Compound & Symmetry & System & Theory & Remark & Result \\
\hline
beta-trisilicon tetranitride & - & H interstitial defect complexed with a missing N atom, charge -3, spin 1/2, on the N site with 3 Si at a mean 1.74 Å, about Cs symmetry, nucleus: Si with 3 N at 1.83 Å and 1 Si at 2.38 Å, 2.38 Å from the atom with the most spin, mean of 2 alike & PBEsol on HSE06 geometries & - & net spin within the atom's Voronoi cell 0.182 electrons \\
isolated slab with 8 metal-atom layers built from bulk ferroelectric Pca21 HfO2 in the (011) orientation & - & polar along c, each face carrying 1 × 2 F in place of 1 O per 37 Å² & r2SCAN+rVV10 & the same calculation in HSE06 missed its lab check; it may have no barrier to the lower form; only metastable; the k-mesh can miss a band edge & depth of the bulk valence band maximum below the vacuum level of the positive polar face 7.54 eV; bulk-referenced ionization potential of the negatively polarized surface 8.85 eV \\
gas-phase reaction TaCl4(NHEt) → TaCl4(NH2) + C2H4 & - & - & transition-state theory on r2SCAN-D4//PBE0-D3(BJ) & not checked against measurements & log10[k∞(200 °C)/s⁻¹] -16.1; log10[k∞(300 °C)/s⁻¹] -10.8; log10[k∞(400 °C)/s⁻¹] -7.1 \\
gas-phase reaction CH3CHNC(CH3)NC(CH2)CH3 → CH3CHNCNC(CH2)CH3 + CH3 & - & - & a collision-limit estimate on r2SCAN-D4//PBE0-D3(BJ) with Lindemann falloff & not checked against measurements & log10 of the upper-bound rate coefficient in s⁻¹ (300 °C, 100 Pa N2 buffer gas) -6.7 \\
ZrO2:(Al,Ta) in the polar Pca2₁ phase, on 3.12% and 3.12% of cation sites respectively & - & zero stress, one Zr30AlTaO64 special quasirandom structure (SQS) & r2SCAN & not checked against measurements & ⟨ε_∞⟩ 5.01 \\
first intermediate in the aqueous cleavage of the Ge-Ge bond of GeH3-GeH3 (a cluster model of germanium) by F⁻ & - & 3 further explicit waters, etchant at 1 mol/L, direct path with no adduct; at this point: with the bond broken and a new group on the center & ωB97M-V/SMD//B3LYP-D4 & - & Ge–Ge(leaving group) Wiberg bond index 0.08; IAO atomic charge at the Ge centre 0.81 e; IAO charge on the leaving Ge -0.32 e; Wiberg bond index (WBI) for the new Ge-F bond 0.49 \\
adsorbed Si(CH3)2(CHCH2) on Cu(111) & - & - & optB88-vdW//rev-vdW-DF2 & the same calculation in rev-vdW-DF2 missed its lab check & formation energy w.r.t. CH4(g) + SiH4(g) + H2(g) 2.03 eV \\
IrAl (CsCl prototype), Σ5 (310)[001] symmetric tilt GB, Ru on Al site & - & Al substitutional site, 2.0 Å off the boundary plane, 1 solute/0.85 nm² & r2SCAN & not checked against measurements & segregation energy relative to a substitutional site in bulk IrAl (negative = favorable segregation) -0.98 eV \\
SF4 on the Si(100)-(2×1):H surface, one H on every dimer atom & - & 0.85 intact molecules per nm² & HSE06-D3//r2SCAN+rVV10 & not checked against measurements; at best metastable, as a reacted form is lower in r2SCAN+rVV10 & adsorbate binding energy E_b (more negative = stronger binding) -0.28 eV \\
bare Cu(111) versus amorphous HfO2 with 6.7 OH per nm² & - & initial uptake of (cyclopentadienyl)tris(dimethylamido)hafnium after the inhibitor HCOOH (100 Pa; a layer with a one-molecule gap in each cell wherever it stays), precursor at 10 Pa & transition-state theory on rev-vdW-DF2//r2SCAN+rVV10 (no better than guessing on published processes) & this method missed its lab check on sticking probabilities; first steps on ideal surfaces, not a film's selectivity; one patch of a glass that a learned potential made; the limits are for a further step that takes 1 s or no time; this approach missed its lab check on selectivity; uptake on HfO2 is rough & lower bound on log10 of the ratio of uptake rates, Cu(111) to HfO2, at 350 °C 6.6; upper bound on log10 of the uptake-rate ratio, Cu(111) to HfO2, at 350 °C 12.9 \\
α-quartz silicon(IV) oxide & P3221 & substitutional Hf impurity at the Si site complexed with a substitutional B impurity at the Si site, charge -1, atom: O with 1 B at 1.46 Å and 1 Hf at 1.89 Å, 1.5 Å from the defect & HSE06 ΔSCF on r2SCAN geometries & such values missed their lab check & O 1s binding energy shift with respect to the pristine bulk -3.00 eV \\
Cu9S5 & R-3m & r2SCAN structure & HSE06 + Boltzmann transport with a constant mean free path & the same calculation in r2SCAN missed its lab check; so anisotropic that a polycrystal's value can lie far from the mean & low-field Hall coefficient R_0 for H ∥ a at T = 295 K 11.3 ×10⁻¹⁰ m³/C; normal Hall coefficient at 295 K in a weak magnetic field parallel to c (negative for n-type conduction) 14.2 ×10⁻¹⁰ m³/C; ordinary R_H at 295 K (low-field limit, directional average, negative if electron-like) 12.2 ×10⁻¹⁰ m³/C \\